When cubic ZrCd3 (Pm-3m, cubic) is calculated with r2SCAN, the mean Bader charge (Zr) is 1.28 e and the mean Bader charge (Cd) is -0.43 e.